[CCSD(T)//ωB97X-D3(BJ)] gas-phase dissociative electron attachment e⁻ + Si(vinyl)4 → Si(vinyl)3⁻ + C2H3 (remark: not checked against measurements): thermochemical onset at 0 K = 2.77 eV
[r2SCAN+rVV10] otherwise H-covered Si(001)-2×1, band of the rock of CH3 bonded to Ge (2 modes per cell) at the reacting site after the step SiH3CH3(g) → SiH3* + CH3* (at the two atoms of one dimer (bare Ge and bare Ge)), 2.4 nm² cell (remark: the product may have lower forms): harmonic vibrational frequency (intensity-weighted average) = 792 cm⁻¹, ω_harm (D in place of H) = 602 cm⁻¹
[HSE06 ΔSCF on r2SCAN geometries] amorphous InZnO_x (In/Zn = 2/1), nearest metal to an H on metal at interstitial H (charge -1) (remark: not checked against measurements; a learned potential made the glass; some sites aren't minima in HSE06; most sites probably have a lower form): intersite spread in the chemical shift of the In 3d photoelectron binding energy (1σ, restricted to the 4 sites where that atom is In) = 0.21 eV
[transition-state theory on HSE06-D3(BJ)//r2SCAN+rVV10] non-crystalline HfO2 with 6.7 surface OH groups per square nanometer, reaction [C3H7O]* + HfCp(NMe2)3 → NMe2* + [C3H7O]Hf(C5H5)(NMe2)2 (HfCp(NMe2)3 = (cyclopentadienyl)tris(dimethylamido)hafnium) at a full inhibitor layer of isopropanol (bound by iPrOH + OH* → C3H7O* + H2O; 5.0 per nm²), less one molecule per cell,, 1.19 nm² supercell, gas pressure 10 Pa (remark: not checked against measurements; from a constrained structure, not a true saddle; one patch of a glass that a learned potential made; the final products' energy is unknown; with estimated vibrations): log10 of the net rate per site in s⁻¹ at 150 °C, ignoring competing reactions = -51.1, log10 of the net rate per site in s⁻¹ at 250 °C, ignoring competing reactions = -42.7, log10 of the net rate per site in s⁻¹ at 350 °C, ignoring competing reactions = -37.0
[r2SCAN ΔSCF on r2SCAN+rVV10 geometries] α-cristobalite SiO2(101) with 2.4 OSiMe3 and 2.4 OH per nm², C atom (in C3H6O2; bonded to 3 H and C) of reacted EtCOOH (turned into C4H9O2 (with CH3 from the slab, on Si)), coverage 0.61 per nm² (remark: its lab check passed, but had no case like this; one of several forms of this termination; other products may be lower): C 1s binding energy (referenced to the vacuum level of the adsorbate-free surface, calibrated to one measured line) = 289.16 eV
[ωB97X-D3(BJ)] gaseous StBu⁻, singlet, anion of: tert-butanethiyl radical: zero-point energy = 3.309 eV
[ωB97M-V//ωB97X-D3(BJ)] gas-phase dissociation TiCl4(SMe2)⁺ (in loosely held pieces) → TiCl4⁺ + Me2S (remark: not checked against measurements): energy change on dissociation at 0 K = 3.10 eV
[r2SCAN+rVV10//rev-vdW-DF2] the reaction SiCl3CH3* → SiCl2CH3* + Cl* on Si-terminated C49-TiSi2(021) (axes a < c < b) (remark: not checked against measurements): Δ_rE for separately adsorbed species = -1.17 eV
[LAK on r2SCAN geometries] amorphous InGaZnO4, Ga atom (neighbours O at 1.79, 1.89 and 1.96 Å; H at 1.61 Å; nearest metal Zn at 2.68 Å; 1.61 Å from the defect) at interstitial H (charge -1; as H on metal; nearest metals Ga at 1.6 Å, Zn at 1.7 Å, In at 2.9 Å, Zn at 3.0 Å and Zn at 3.5 Å) (remark: such values missed their lab check; a learned potential made the glass; usually not the lowest form at this charge; includes a lasting rearrangement of the glass; the sign means little, as η is near 1): ⁷¹Ga NMR quadrupolar coupling parameter C_Q = 26.2 MHz, quadrupolar asymmetry = 0.90
[transition-state theory on optB88-vdW//r2SCAN+rVV10] clean TiN(100) surface, reaction Ru(EtCp)2 → C14H17Ru* + H* (by C-H scission, on the surface's metal atoms; Ru(EtCp)2 = bis(ethylcyclopentadienyl)ruthenium) at a full inhibitor layer of acetylacetone (enol) (bound by Hacac → C5H7O2* + ½ H2; 3.4 per nm²), less one molecule per cell,, 1.78 nm² supercell, gas pressure 10 Pa (remark: not checked against measurements; its electronic state is in doubt; with estimated vibrations): Arrhenius activation energy at 250 °C, relative to the adsorbed state = 1.81 eV, base-10 logarithm of the unimolecular rate constant from the adsorbed state in s⁻¹ at 250 °C = -4.0, log10 of the fraction of impinging molecules that react at 250 °C = -15.7
[r2SCAN on r2SCAN+rVV10 geometries] bare amorphous Al2O3, C atom (in C2H6Al; bonded to 3 H and Al) of reacted AlMe2Cl (split into C2H6Al (on Al and O) and Cl (on Al)), coverage 0.90 per nm² (remark: one small patch, and a learned potential made the glass; other products may be lower): Bader charge on C in the ground state = -0.75 e, Bader atomic charge q(C) in the core-hole final state, hole charge counted = -1.38 e, change in adsorbate Bader electron population from the ground state to the core-hole state (overestimates electron transfer) = 0.12
[r2SCAN+rVV10] parallel-stacked bilayer WS2 in AbA BcB registry, biaxial strain of +4%, stacking sequence read from the bottom up, capital letters denote anions (remark: not checked against measurements): interlayer electron transfer (bottom to top) = 2.10 ×10¹² cm⁻²
[DFT-PBEsol] perovskite CaTiO3 with 1 Ga substituting for Ti and 1 H interstitial per 8 formula units, most favorable arrangement found, cell and ions relaxed, space group P1, referred to pseudo-cubic axes a ≤ b ≤ c (remark: the same calculation in PBEsol on the r2SCAN+rVV10 structure missed its lab check): aa component of the electronic dielectric tensor = 5.79, optical dielectric constant along the b axis = 5.83, ε^∞_cc = 5.74
[rev-vdW-DF2] CH3O adsorbed on Si-terminated ZrSi2(021) (axes c < a < b): shortest adsorbate-to-substrate O–Si bond distance = 1.75 Å, shortest adsorbate-to-substrate O–Zr bond distance = 2.25 Å, C-H bond length of the adsorbed species = 1.10 Å, C-O bond length of the adsorbed species = 1.44 Å
[PBEsol on r2SCAN+rVV10 geometries] WZ AlN(0001) between (0001)-oriented ruthenium plates with no voltage across them, 10 cation planes thick, hcp Ru strained to fit the film, abrupt single-domain model (remark: not checked against measurements; sensitive to the k-mesh): out-of-plane electric field E_z inside the film (negative if antiparallel to P) = 0.8 MV/cm
[LDA on r2SCAN+rVV10 geometries] freestanding (011)-oriented ZrO2 thin film 8 cation layers thick, cut from the ferroelectric orthorhombic Pca2_1 phase, polar axis: c, cell area: 38 Å², adsorbed H2O: 3 per face, H⁺ moved from positive to negative face: 1 (remark: not checked against measurements): surface energy (mean of both faces, relative to the crystal and free H2O at 0 K) = -0.48 J m-2, energy with respect to the bulk monoclinic (P21/c) phase and isolated H2O at 0 K = -103.1 meV per cation, bulk energy difference ΔE, parent phase minus monoclinic (P21/c) phase = 40.1 meV per cation